UFeGa5 [P4/mmm], (001) surface by DFT (r2SCAN) -> adsorption energy of whole NH3 in r2SCAN -0.86 eV
yttrium indium selenide Y2InSe [P63/mmc, No. 194], (10-10) slab by DFT (r2SCAN) -> adsorption energy of whole NH3 in r2SCAN -1.02 eV
intermetallic Re3Fe [I4/mmm, No. 139], (112) slab by DFT (r2SCAN) -> adsorption energy of whole NH3 in r2SCAN -1.10 eV
samarium gallium antimonide SmGaSb2 [C2221, No. 20], (131) slab by DFT (r2SCAN) -> adsorption energy of whole NH3 in r2SCAN -1.14 eV
intermetallic ScNi3Ga2 [P63/mmc, No. 194], (10-14) slab by DFT (r2SCAN) -> adsorption energy of whole NH3 in r2SCAN -1.21 eV
rock-salt lanthanum phosphide [Fm-3m, No. 225], (100) slab by DFT (r2SCAN) -> adsorption energy of whole NH3 in r2SCAN -0.68 eV
Hf2NiAsP [P63/mmc], (0001) surface by DFT (r2SCAN) -> adsorption energy of whole NH3 in r2SCAN -1.55 eV
intermetallic Fe13Ga3 [Pm-3m, No. 221], (100) slab by DFT (r2SCAN) -> adsorption energy of whole NH3 in r2SCAN -0.76 eV
hafnium titanium nitride HfTi3N4 [Cmmm, No. 65], (201) slab by DFT (r2SCAN) -> adsorption energy of whole NH3 in r2SCAN -0.92 eV
praseodymium magnesium silicide PrMg6Si2 [P4/mmm, No. 123], (112) slab by DFT (r2SCAN) -> adsorption energy of whole NH3 in r2SCAN -0.91 eV
intermetallic EuZn5 [P6/mmm, No. 191], (11-21) slab by DFT (r2SCAN) -> adsorption energy of whole NH3 in r2SCAN -0.90 eV
tetragonal gadolinium dicarbide, (110) slab by DFT (r2SCAN) -> adsorption energy of whole NH3 in r2SCAN -0.70 eV
magnesium zinc nitride Mg3ZnN [Pm-3m, No. 221], (100) slab by DFT (r2SCAN) -> adsorption energy of whole NH3 in r2SCAN -0.55 eV
Zr2MoIn [P4/mmm], (001) surface by DFT (r2SCAN) -> adsorption energy of whole NH3 in r2SCAN -0.94 eV
copper titanium telluride Cu2TiTe3 [C2/m, No. 12], (100) slab by DFT (r2SCAN) -> adsorption energy of whole NH3 in r2SCAN -0.75 eV
rock-salt scandium monoxide, (100) slab by DFT (r2SCAN) -> adsorption energy of whole NH3 in r2SCAN -1.22 eV
calcium lanthanum nickel germanide CaLaNi2Ge2 [P-3m1, No. 164], (0001) slab by DFT (r2SCAN) -> adsorption energy of whole NH3 in r2SCAN -0.72 eV
intermetallic ZrSn2 [P6222, No. 180], (11-21) slab by DFT (r2SCAN) -> adsorption energy of whole NH3 in r2SCAN -1.29 eV
europium zinc germanide EuZnGe [P63/mmc, No. 194], (10-12) slab by DFT (r2SCAN) -> adsorption energy of whole NH3 in r2SCAN -0.84 eV
gold gallium oxide AuGaO2 [P63/mmc, No. 194], (10-10) slab by DFT (r2SCAN) -> adsorption energy of whole NH3 in r2SCAN -1.11 eV
Cu4Si [I4/m], (121) surface by DFT (r2SCAN) -> adsorption energy of whole NH3 in r2SCAN -0.67 eV
intermetallic Li4Tb3Sn4 [Immm, No. 71], (121) slab by DFT (r2SCAN) -> adsorption energy of whole NH3 in r2SCAN -1.15 eV
Sc4As3Se [Cmmm, No. 65], (010) slab by DFT (r2SCAN) -> adsorption energy of whole NH3 in r2SCAN -1.05 eV
manganese iron silicide Mn2FeSi [F-43m, No. 216], (110) slab by DFT (r2SCAN) -> adsorption energy of whole NH3 in r2SCAN -0.87 eV